Computed values

PW91 predicts that N substituting for C (site 1 of 3) in SnC (P3m1) (1 in 12) has a DOS within ~0.4 eV of E_F of 0.153 states/eV per atom.

DFT (PBE) predicts that the (11-20) PbFCl surface (P63/mmc, hexagonal) (film thickness 6.4 Å) has an E_vac − E_CBM of 2.87 eV.

DFT (PBE) predicts that the (11-20) Ca4Sb2Se surface (P-6m2, hexagonal) (film thickness 7.4 Å) (remark: doubtful: it includes the strain energy of another functional's geometry) has an E_surf of 0.60 J m-2.

r2SCAN+D3(BJ) gives a freestanding sheet of ordered InTe0.5Se0.5 (C2/m, monoclinic) (2L) an energy of cleavage of 0.37 J m-2.

r2SCAN+rVV10 gives a neutral sulfur-on-tin antisite (site 3 of 5) in CdSn5S6 (Pm, monoclinic) (24-atom supercell, referenced to the pure elements) an E_form of 1.72 eV.

r2SCAN+D3(BJ) gives a freestanding sheet of PbZrBr6 (P312, trigonal) (2L) a calculated lowest direct band-gap energy E_dir of 3.009 eV.

DFT (PBEsol) gives the (100) surface of Pb2SSe (Pmn21) (8.6 Å film) an ionization potential of 4.55 eV.

DFT (PBEsol) gives a neutral Ge vacancy in Pt2GeSi (Pmma) (32-atom cell, from the pure elements) an E_form of 0.84 eV.

DFT (r2SCAN) gives a neutral vacancy on the hafnium sublattice (site 2 of 3) in Hf5ZrN6 (P-3m1, trigonal) (36-atom simulation cell) a DOS within ~0.4 eV of E_F of 0.260 states/eV per atom.

DFT (PBEsol) gives a sheet of TaS2 a unit-cell edge length a of 3.329 Å and a thickness t measured between outermost atomic centres of 3.070 Å.

As measured, FeB (Pnma) has a work function of 3.6 eV. DFT (PBEsol) predicts that the (001) surface of β-FeB (Pnma) (5.9 Å film) has a WF of 4.81 eV.

hybrid DFT (HSE06) gives carbon replacing nitrogen (site 5 of 5) in ordered Sc0.2In0.6Al0.2N (R3m, rhombohedral) (sublattice concentration 1/15) (remark: doubtful) a calculated largest energy gap near the Fermi level of 0.843 eV.

DFT (PBE) gives the (11-20) ordered Hf0.5Zr0.5Se2 surface (R-3m, rhombohedral) (film thickness 7.5 Å) a WF of 4.82 eV.

PBE+D3(BJ) predicts that the (11-20) ordered Cd0.5Zn0.5S surface (R3m, rhombohedral) (film thickness 8.0 Å) (remark: doubtful: it includes the strain energy of another functional's geometry) has an E_surf of 0.52 J m-2.

DFT (PBE) gives L10 NiPd (P4/mmm) (remark: doubtful: it includes the strain energy of another functional's geometry) a mixing energy relative to Ni and Pd in the Fm-3m structure of 34.44 meV atom⁻¹.

DFT (PBEsol) predicts that the (010) surface of beta-Ag2Te (P21/c) (8.8 Å film) (remark: doubtful) has a WF of 4.70 eV.